Computed values

Calculations on the reaction [C8H17O3P]H* + HfCl4 → [C8H17O3P]HfCl3* + HCl at a full inhibitor layer of octylphosphonic acid (bound by OctPO3H2 + OH* → PC8H18O3* + H2O; 4.1 per nm²), less one molecule per cell, on amorphous SiO2 with 4.1 OH/nm² (1.45 nm² cell) with HSE06-D3(BJ)//r2SCAN+rVV10 (remark: not checked against measurements; a higher saddle may lie on the way; from a constrained structure, not a true saddle; one patch of a glass that a learned potential made; the products lie above the transition state; the reference layer relaxed to a lower form; the slab has a lower form) yield a transition-state energy (relative to the separated reactants) of -0.25 eV.

Calculations on the reaction GaMe3 → GaMe2* + Me* (GaMe3 = trimethylgallium) at a full inhibitor layer of butanethiol (bound by BuSH → C4H9S* + ½ H2; 5.6 per nm²), less one molecule per cell, on bare TiN(100) (1.78 nm² cell) with optB88-vdW//r2SCAN+rVV10 (remark: not checked against measurements; the inhibitors move aside, over an unknown barrier; the reference layer relaxed to a lower form) yield a reaction energy (from the separated reactants to the adsorbed products) of 0.76 eV.

With r2SCAN+rVV10, we obtain for HfCl4 adsorbed on a full inhibitor layer of FC6H4NH2 (bound by FC6H4NH2 + OH* → C6H5NF* + H2O; 3.3 per nm²) on amorphous HfO2 with 6.7 OH per nm² (1.19 nm² cell) (remark: it binds more strongly between the inhibitors; one patch of a glass that a learned potential made) a shortest distance from the molecule's Hf to an inhibitor's F of 2.40 Å, a height of the precursor's Hf above the undisturbed layer's top heavy atom of 0.2 Å and a net Bader charge of the adsorbed molecule of -0.01 e.

With transition-state theory on HSE06-D3(BJ)//r2SCAN+rVV10, we obtain for bis(cyclopentadienyl)dihydridomolybdenum adsorbed on a full inhibitor layer of acetic acid (bound by AcOH + NH2* → C2H3O2* + NH3; 4.3 per nm²), less one molecule per cell, on amorphous Si3N4 with 4.3 NH2 and 4.3 NH per nm² (1.16 nm² cell, gas at 10 Pa) (remark: not checked against measurements; one patch of a glass that a learned potential made; the slab has a lower form; with estimated vibrations) a log10 of the equilibrium fractional coverage by the intact molecule, ignoring reactions (250 °C) of -5.1.

With transition-state theory on r2SCAN+rVV10, we obtain for the reaction Hf(MeCp)2Me(OMe) → Hf(MeCp)2(OMe)* + Me* (Hf(MeCp)2Me(OMe) = methoxo(methyl)bis(methylcyclopentadienyl)hafnium) on amorphous Al2O3 bearing 7.2 fluorine atoms per square nanometer (2.22 nm² cell, gas at 10 Pa) (remark: this method missed its lab check on sticking probabilities; a lower path may exist; a structure isn't fully relaxed; one patch of a glass that a learned potential made; the product can fall back, so it assumes a further step that takes 1 s; the slab has a lower form; with estimated vibrations) a log10 of the net rate per site in s⁻¹, ignoring competing reactions (150 °C) of -9.8, a log10 of the net rate per site in s⁻¹, ignoring competing reactions (250 °C) of -7.9, a log10 of the net rate per site in s⁻¹, ignoring competing reactions (350 °C) of -6.9 and a log10 of the net rate per site in s⁻¹, ignoring competing reactions (450 °C) of -7.9.

With transition-state theory on rev-vdW-DF2//r2SCAN+rVV10, we obtain for the reaction SiH3(NSi2H6) → SiH3* + NSi2H6* at a full inhibitor layer of butanethiol (bound by BuSH → C4H9S* + ½ H2; 6.1 per nm²) on Cu(111) (clean surface) (1.48 nm² cell, gas at 10 Pa) (remark: not checked against measurements; an inhibitor lifts off the surface, over an unknown barrier; from a constrained structure, not a true saddle; includes a rearrangement of the surface; the final products' energy is unknown; the inhibitors move aside, over an unknown barrier; with estimated vibrations) a log10 of the net rate per site in s⁻¹, ignoring competing reactions (150 °C) of -41.3, a log10 of the net rate per site in s⁻¹, ignoring competing reactions (250 °C) of -33.8 and a log10 of the net rate per site in s⁻¹, ignoring competing reactions (350 °C) of -28.7.

With r2SCAN+rVV10, we obtain for the reaction SiH2(NEt2)2 → SiH(NEt2)2* + H* (SiH2(NEt2)2 = bis(diethylamino)silane) at a full inhibitor layer of butanethiol (bound by BuSH → C4H9S* + ½ H2; 6.1 per nm²), less one molecule per cell, on bare W(110) (1.48 nm² cell) (remark: not checked against measurements; the inhibitors move aside, over an unknown barrier; the reference layer relaxed to a lower form; the top may be a constrained point on the way into the layer) a transition-state energy (relative to the separated reactants) of 2.59 eV and a shift of the transition-state energy by the inhibitor (inhibited less uninhibited surface, each at its best site) of 6.54 eV.

Calculations on the reaction C5H9O2* → C5H9O* + O* at a full inhibitor layer of pivalic acid (bound by tBuCOOH → C5H9O2* + ½ H2; 3.8 per nm²) on Ru(0001) (clean surface) (1.57 nm² cell) with transition-state theory on rev-vdW-DF2//r2SCAN+rVV10 (remark: r2SCAN+rVV10 missed its lab check on layers' densities and losses; faster ways of decomposing weren't searched; the loss may only thin the layer; the product can fall back, so it assumes a further step that takes 1 s; the products may lie far above their lowest places; with estimated vibrations) yield a log10 of the net rate per site in s⁻¹, ignoring competing reactions (150 °C) of -4.4, a log10 of the net rate per site in s⁻¹, ignoring competing reactions (250 °C) of -3.6, a log10 of the net rate per site in s⁻¹, ignoring competing reactions (350 °C) of -3.1 and a log10 of the net rate per site in s⁻¹, ignoring competing reactions (450 °C) of -2.7.